Calculated properties

[GGA-PBEsol] Bi2FeAlO6 [R3] (remark: without LO-TO splitting): highest-frequency Γ mode without LO–TO splitting = 672 cm⁻¹